compound, system, functional, remark, result
"Bi-substituted SiGe (F-43m, 1.56% Bi occupancy on the Si site, 3.7×10²⁰ cm⁻³)", "periodically doped ordered alloy, neutral impurities, r2SCAN cell parameters from before doping, excluding SOC", r²SCAN, the same calculation in HSE06 missed its lab check, calculated change in the band gap on doping (between the host-like band edges) -0.027 eV
Si(001) 2×1 surface without co-adsorbates, "reaction Ga(CH3)2* → GaCH3* + CH3* (decomposition of an adsorbed fragment; the group's CH3 moves to a surface Si atom that is three or more bonds from its site, and its Ga atom bonds to a surface Si atom that is two bonds from its site) at the two atoms of one dimer (Si-Ga(CH3)2 and Si-CH3), lateral cell area of 2.36 nm²", r2SCAN+rVV10, "a state with two lone dangling bonds may have a lower, spin-polarized form", zero-point correction to the reaction energy 0.06 eV
gaseous Si(NCO)4⁺, "doublet, cation of: tetrakis(isocyanato)silane", ωB97X-D3(BJ), -, Hirshfeld charge on the Si atom 0.65 e; least positive Hirshfeld charge on one isocyanato ligand -0.03 e; most positive Hirshfeld charge on one isocyanato ligand 0.21 e; Hirshfeld spin population on the Si atom 0.01; lowest Hirshfeld spin population on one isocyanato ligand 0.00; highest Hirshfeld spin population on one isocyanato ligand 0.49
an isolated pair of neutral Sb and La atoms, "lowest electronic state found, relative to the separate atoms", scalar-relativistic LDA, not checked against measurements, interaction energy (0.8 Å apart) 761.9 eV; interaction energy (0.9 Å apart) 484.4 eV; interaction energy (1 Å apart) 312.8 eV; interaction energy (1.1 Å apart) 207.5 eV; interaction energy (1.2 Å apart) 141.5 eV; interaction energy (1.3 Å apart) 97.90 eV